rev-vdW-DF2//r²SCAN+rVV10 run on hydroxylated monoclinic ZrO2(-111), with 4.5 bridging OH per nm², etch step *Zr + *OH + HF(g) + HF(g) → *Zr-F + HF(g) + H2O(g) (HF turning OH into H2O, with a second HF as the proton's relay), 1.33 nm² cell (remark: not checked against measurements) finished: total co-adsorption energy of the two molecules in the initial state, negative for binding = -1.71 eV, ΔEr from isolated reactants to desorbed products = -0.51 eV, reaction energy before product desorption, relative to the separated reactants = -2.28 eV, energy to desorb both gaseous products = 1.77 eV
HSE06-D3(BJ)//r²SCAN+rVV10 run on Si(100) 2×1 with each dimer OH-capped on one atom and H-capped on the other, the OH-capped atoms all on the same side of the row, etch step (*Si)2(*SiH)Si(OH) + HF(g) + HF(g) → (*Si)2(*SiH)SiF + HF(g) + H2O(g) (HF replacing OH, with a second HF as the proton's relay), 1.18 nm² slab cell (remark: not checked against measurements) finished: total co-adsorption energy of the two molecules in the initial state, negative for binding = -1.10 eV, ΔEr from isolated reactants to desorbed products = -0.30 eV, reaction energy before product desorption, relative to the separated reactants = -1.10 eV, energy to desorb both gaseous products = 0.80 eV
HSE06-D3(BJ)//r²SCAN+rVV10 with a CCSD(T) cluster correction run on (0001)-oriented β-Si₃N₄ capped with F and NH at respective areal densities of 6.0 and 6.0 per nm², etch step (*N)2(*NH)SiF + HF(g) + NH3(g) → (*N)2SiF2···*NH2 + NH3(g) (HF adding across the Si-N back bond (to *NH), with NH3 as the proton's relay), A_cell = 1.50 nm² (remark: not checked against measurements) finished: energy change on co-adsorbing the two unreacted molecules (negative means bound) = -1.01 eV, relative energy of the separated products (separated reactants = 0) = 0.34 eV, energy of the adsorbed products relative to the separated reactants = -0.12 eV, E_des of the gaseous product = 0.46 eV
rev-vdW-DF2//r²SCAN+rVV10 run on AlN(101̄0) with Al-NH₂ and N-H surface groups, one on each top Al and N atom, reaction N-AlMe2* + NH3 + NH3 → N-AlMe(NH2)* + CH4 + NH3 (co-reactant's ligand exchange; following N-H* + AlMe3 → N-AlMe2* + CH4; the grafted Al is bonded to one N and one NH2 of the surface), in-plane supercell area 0.93 nm² (remark: not checked against measurements) finished: co-adsorption energy of the two molecules in the initial state, with negative values meaning binding = -0.71 eV, reaction energy after desorption of the gaseous product, relative to the separated reactants = -0.66 eV, reaction energy from separated reactants to separated products, best site found = -1.11 eV, reaction energy ΔE, separated reactants → adsorbed products (before desorption) = -1.29 eV, ΔE_des for release of both gas-phase products = 0.64 eV
ωB97M-V//r²SCAN+rVV10 run on α-cristobalite SiO₂(101) with 4.9 single Si-OH groups per nm², reaction O-GaEt2* + H2O + H2O → O-GaEt(OH)* + C2H6 + H2O (co-reactant's ligand exchange; following O-H* + GaEt3 → O-GaEt2* + C2H6; the grafted Ga is bonded to one O and one OH of the surface), in-plane supercell area 1.63 nm² (remark: not checked against measurements) finished: co-adsorption energy of the two molecules in the initial state, with negative values meaning binding = -1.40 eV, reaction energy after desorption of the gaseous product, relative to the separated reactants = -0.57 eV, reaction energy from separated reactants to separated products, best site found = -1.09 eV, reaction energy ΔE, separated reactants → adsorbed products (before desorption) = -1.02 eV, ΔE_des for release of both gas-phase products = 0.45 eV
HSE06-D3(BJ)//r²SCAN+rVV10 with a CCSD(T) cluster correction run on 4H-SiC(0001) with a monolayer of H (one on each outermost Si atom), etch step (*C)3SiH + H2O(g) + H2O(g) → (*C)3Si(OH) + H2(g) + H2O(g) (H2O replacing H, with a second H2O as the proton's relay), A_cell = 0.98 nm² (remark: not checked against measurements; on the hexagonally stacked one of this polytype's two terraces) finished: energy change on co-adsorbing the two unreacted molecules (negative means bound) = -0.43 eV, relative energy of the separated products (separated reactants = 0) = -0.90 eV, energy of the adsorbed products relative to the separated reactants = -1.20 eV, ΔE_des for removal of both gas-phase products = 0.30 eV
RPBE//r²SCAN+rVV10 run on aminated monoclinic-phase HfO₂(001) whose surface holds 3.8 bridging NH₂ and 3.8 bridging OH per nm², etch step *Hf + *NH2 + HF(g) + NH3(g) → *Hf-F + NH3(g) + NH3(g) (HF turning NH2 into NH3, with NH3 as the proton's relay), 1.06 nm² slab cell (remark: not checked against measurements; the surface is metastable, as it has a lower form) finished: total co-adsorption energy of the two molecules in the initial state, negative for binding = -0.37 eV, ΔEr from isolated reactants to desorbed products = -0.80 eV, overall reaction energy at the most favorable site found, separated reactants to separated products = -1.26 eV, reaction energy before product desorption, relative to the separated reactants = -1.24 eV
ωB97M-V//r²SCAN+rVV10 run on rutile TiO₂(110) after chlorination to a terminal Cl density of 2.6/nm² and a bridging Cl density of 2.6/nm², etch step *TiCl2 + *O + HF(g) + H2O(g) → *TiCl2-F + *O-H + H2O(g) (HF splitting its H-F bond over TiCl2 and O, with H2O as the proton's relay), site containing one Ti center with initial ligands O (1.83, 1.84, 1.96, 2.01 Å) and Cl (2.47, 2.50 Å), 1.15 nm² slab cell (remark: not checked against measurements; includes the strain of a crowded layer; sensitive to the slab's thickness) finished: total co-adsorption energy of the two molecules in the initial state, negative for binding = -2.21 eV